Computed values

| compound | symmetry | system | method | remark | result |
|---|---|---|---|---|---|
| CNTi2 | I41/amd, #141 | Li_Ti, alloy with an ordered atomic arrangement | optB86b-vdW on r2SCAN geometries | not checked against measurements | Li impurity formation energy, referenced to bulk Li and bulk Ti 3.16 eV |
| diamond-cubic Ge | Fd-3m | Al on Ge's site next to C on Ge's site, in its lowest form at each charge | HSE06 hybrid DFT | - | isotropic elastic dipole in charge state -1 with the Fermi level at the VBM (positive for lattice expansion) -12.2 eV |
| HfZrO4 | Pc | La on Hf's site next to W on Hf's site, polar orthorhombic phase, Hf and Zr in alternate (001) planes, charge -2, spin 3/2, about C1 symmetry, nucleus: Zr with 7 O at 2.05 to 2.31 Å, 3.46 Å from the atom with the most spin | HSE06 hybrid DFT | - | atomic spin population (Voronoi partitioning) 0.013 electrons; s-orbital spin population in the atom's PAW sphere 0.004 electrons; Nd↑ − Nd↓ in the atom's PAW sphere 0.010 electrons |
| dissociation step *CH2NH → *CH2 + *NH on the (0001) facet of Ti5Si3 terminated by both Si and Ti | - | - | harmonic transition-state theory on RPBE//rev-vdW-DF2 | the program warned about an electronic state | log10 kf(200 °C) in s⁻¹ 5.5; log10 kf(300 °C) in s⁻¹ 6.9; log10 kf(400 °C) in s⁻¹ 7.9; log10 of the reverse rate constant in s⁻¹ at 300 °C, per site at unit coverages -8.2; log10 of the reaction probability per gas-surface collision at 300 °C 0.0 |
| clean GaN(10-10) surface | - | surface N atom (bonded to 3 Ga, and to Ti of the adsorbate; 0.1 Å above the adsorbate-free surface's top heavy atom) beside intact adsorbed Ti(NMe2)4, adsorption density 1.01 nm⁻² | PBEsol ΔSCF on r2SCAN+rVV10 geometries | its lab check passed, but had no case like this; partly dissociated, with a bond stretched by over 18% | binding energy Eb of the nitrogen 1s level with respect to the vacuum level of the surface without adsorbates (calibrated to one measured line) 401.86 eV; ΔBE(N 1s) vs. the substrate peak -0.22 eV |
| amorphous Ga-Zn mixed oxide with a molar Ga-to-Zn ratio of 5:1 | - | O atom (bonded to 3 Ga; 2.61 Å from the defect) at interstitial H (charge -1; as H on metal; nearest metals Ga at 1.6 Å, Ga at 1.7 Å, Ga at 2.8 Å, Ga at 3.0 Å and Ga at 3.1 Å) | r2SCAN meta-GGA | such values missed their lab check; a learned potential made the glass; usually not the lowest form at this charge | C_Q(¹⁷O) 5.64 MHz; ηQ 0.71 |
| MgSe8Zn7 | F-43m, #216 | Sb_Mg, ordered alloy, chemical potentials referenced to the elemental phases | HSE06 hybrid DFT | not checked against measurements | formation energy (EF = Eg/2) 3.96 eV; equilibrium charge state for a mid-gap Fermi level 1 e; formation energy (charge +3, Fermi level at VBM) 2.08 eV; formation energy (charge +2, Fermi level at VBM) 2.13 eV; formation energy (charge +1, Fermi level at VBM) 2.71 eV; formation energy (charge 0, Fermi level at VBM) 4.73 eV |
| ligand-dissociation step Mo(cyclo[C(CHCH3)CHCHCHCH])* ⟶ Mo* + cyclo[C(CHCH3)CHCHCHCH]* at the Mo(110) surface | - | - | harmonic transition-state theory on optB88-vdW//rev-vdW-DF2 | the same calculation in rev-vdW-DF2 missed its lab check on barriers; an adsorbate's ring lies on the surface, and has nearly left its metal | log10 kf(200 °C) in s⁻¹ 11.7; log10 kf(300 °C) in s⁻¹ 12.0; log10 kf(400 °C) in s⁻¹ 12.2 |
| zinc-blende GeSi | F-43m, #216 | Fe_Si, an ordered alloy, charge -2, spin 2, about Td symmetry, nucleus: Si with 4 Ge at 2.39 to 2.41 Å, 7.87 Å from the atom with the most spin, mean of 12 alike | HSE06 hybrid DFT | the isotropic part lacks core polarization | Si-29 contact hyperfine constant -1.10 MHz; A_dip(²⁹Si) (A∥ = A_iso + 2A_dip) -0.26 MHz |
| the gas-phase insertion Ta(CH3)3Cl2 + SiF2 → Ta(SiClF2)(CH3)3Cl | - | - | ωB97X-D3(BJ) | - | reaction entropy change ΔS at 298 K and a pressure of 1 bar -173.7 J/(mol K); ΣZPE(products) − ΣZPE(reactants) 7.4 kJ/mol |
| amorphous In-Ga mixed oxide with a molar In-to-Ga ratio of 2:1 | - | O atom (bonded to 3 In and 1 Ga; 2.51 Å from the defect) at interstitial H (charge -1; as a hydroxyl; nearest metals In at 2.4 Å, In at 2.5 Å, In at 2.5 Å, In at 2.6 Å and Ga at 3.0 Å) | LAK on r2SCAN geometries | such values missed their lab check; a learned potential made the glass; metals trap two of the electrons, and in HSE06 such forms are almost never as stable as charge +1; includes a lasting rearrangement of the glass | C_Q(¹⁷O) -2.63 MHz |
| amorphous indium gallium zinc oxide with an atomic ratio of In:Ga:Zn = 4:1:1 | - | In atom (bonded to 5 O; 3.72 Å from the defect) at an O vacancy holding one H (charge +1; as H on metal; the missing O was bonded to 3 In; nearest metals In at 2.1 Å, In at 2.2 Å, In at 2.2 Å, In at 3.0 Å and In at 3.5 Å) | LAK on r2SCAN geometries | such values missed their lab check, which had only other elements; a learned potential made the glass | ¹¹⁵In quadrupolar coupling constant C_Q 286 MHz |
| SiO2 (amorphous, 1.4 free OH/nm²) | - | one impact of a neutral 25 eV Xe atom, normal incidence, impact parameters 0.34 Å to O (0.6 Å deep) and 1.46 Å to Si (1.2 Å deep), slab at 0 K, depth measured from the topmost host atom, positive inward | r2SCAN molecular dynamics | the total energy wasn't well conserved; one trajectory, not a mean; a learned potential made the glass | ΔPE at 64.3 fs 11.00 eV; ΔPE at 85.3 fs 14.58 eV; ΔPE at 176.8 fs 11.45 eV; ΔPE at 295.3 fs 9.94 eV; ΔPE at 416.8 fs 6.56 eV; ΔPE at 578.8 fs 4.57 eV |
| near-interface V_O–N defect in the a-Al2O3/β-Ga2O3(-201) stack | - | 1.1 Å from interface 1 on the β-Ga2O3 side | r2SCAN meta-GGA | one site in one model; shallow levels aren't counted | equilibrium charge state for EF at EV of β-Ga2O3 1 e; stable charge with the Fermi level at the CBM of β-Ga2O3 -1 e |
| bulk ZnTe (F-43m) in which Br substitutes for 6.25% of the Te (N_Br = 1.1×10²¹ cm⁻³) | - | r2SCAN+rVV10 cell dimensions of the dopant-free crystal, periodic dopants in the neutral charge state, local point group -43m | r2SCAN meta-GGA | not checked against measurements | average bond length around Br 2.706 angstrom; distance of Br from the ideal lattice position 0.00 angstrom; average bond length of the replaced host atom before doping 2.633 angstrom |
| a bilayer of WSSe (S-W-Se from the bottom) on WSSe (Se-W-S from the bottom) midway between AbA BcB and AbA CaC stacking | - | under a vertical pressure of 2 GPa, sites lettered from the bottom, anions in capitals | DFT-LDA | not checked against measurements | GSFE (enthalpy) w.r.t. AbA BcB stacking 33.28 meV per unit cell; interlayer distance between facing atomic planes 2.827 angstrom |
| α-Bi2Se3 | - | Si_i | r2SCAN+rVV10 | - | Q_Bader(Si), q = +4 2.25 e; Q_Bader(Si), q = +2 1.45 e |
| RhSi | P213, #198 | B20 structure, relaxed tension in the [100] direction | r2SCAN meta-GGA | - | [010] lateral strain at a longitudinal tensile strain of 1% -0.3 %; [010] lateral strain at a longitudinal tensile strain of 2.5% -0.8 %; [010] lateral strain at a longitudinal tensile strain of 3.8% -1.2 %; [010] lateral strain at a longitudinal tensile strain of 4.4% -1.3 %; [010] lateral strain at a longitudinal tensile strain of 5% -1.5 %; [010] lateral strain at a longitudinal tensile strain of 5.4% -1.6 % |
| the gas-phase abstraction Cu(iPr-amd) + O → Cu(CH3CH(CH3)NC(CH2)NCH(CH3)CH3) + OH | - | iPr-amd: N,N'-diisopropylacetamidinate | transition-state theory with Eckart tunneling on PBE0-D3(BJ)//ωB97X-D3(BJ) | not checked against measurements; in ωB97M-V at 300 °C it's limited by collisions, so only an upper bound; overstated, as the saddle lies below the reactants; the pair may be trapped as a complex | base-10 logarithm of the limiting high-pressure rate constant k∞ in cm³ molecule⁻¹ s⁻¹ at 100 °C -9.2; base-10 logarithm of the limiting high-pressure rate constant k∞ in cm³ molecule⁻¹ s⁻¹ at 200 °C -9.2; base-10 logarithm of the limiting high-pressure rate constant k∞ in cm³ molecule⁻¹ s⁻¹ at 300 °C -9.1; base-10 logarithm of the limiting high-pressure rate constant k∞ in cm³ molecule⁻¹ s⁻¹ at 400 °C -9.1 |
| a CuInP2S6-type monolayer of AgLaP2Se6 | - | relaxed from a polar start, dipole pointing down | r2SCAN+rVV10 | not checked against measurements; another form is lower than the polar one | length of the shortest La–Se bond at the 6-coordinated La site 3.03 angstrom; d_max(La–Se) for 6-coordinated La 3.06 angstrom; length of the shortest Ag–Se bond at the 6-coordinated Ag site 2.73 angstrom; d_max(Ag–Se) for 6-coordinated Ag 3.18 angstrom |
| IrSi | Pnma | free-standing 1.07 nm diameter [001] nanowire, 40 atoms per repeat, as Ir20Si20, 300 K, current along the wire | PBEsol + non-self-consistent spin-orbit coupling on rescaled r2SCAN geometries | not checked against measurements | ballistic conductance Gb with EF shifted by -0.2 eV 2.70 G₀; ballistic conductance Gb with EF shifted by -0.1 eV 3.18 G₀; ballistic conductance Gb with EF shifted by +0.1 eV 2.94 G₀; ballistic conductance Gb with EF shifted by +0.2 eV 2.91 G₀ |
| the aqueous equilibrium [Ce(H2O)8]³⁺ + C7H4O3²⁻ ⇌ [Ce(C7H4O3)(H2O)6]⁺ + 2 H2O | - | ligand, in any protonation state: salicylate | ωB97M-V/C-PCM//B3LYP-D4 with no outer waters | the same calculation in ωB97M-V/SMD missed its lab check | log10 of the association constant at 25 °C 32.9 |
| H-terminated Si(111) (one H per surface Si atom) | - | ordered monolayer of the alkene C8H3F5 (Si-H* + R-CH=CH2 → Si-CH2CH2R*, R = pentafluorophenyl) | optB88-vdW on rev-vdW-DF2 geometries | this kind of calculation missed its lab check | optimal packing density among 2.61, 3.13 and 3.91 (lowest energy per molecule) 3.91 molecules/nm² |
| wurtzite AlN | - | Ta_Al, charge +1, spin 1/2, about Cs symmetry, nucleus: Ta with 5 N at 1.96 to 2.78 Å, part of the defect and with the most spin | HSE06 hybrid DFT | transition-metal guests' couplings missed their lab check; the orbital term is left out, and may be large; the isotropic part lacks core polarization; in a test radical the isotropic part was over 25% off the all-electron value | axial component b of the ¹⁸¹Ta hyperfine tensor (A∥ = A_iso + 2b) -61.2 MHz |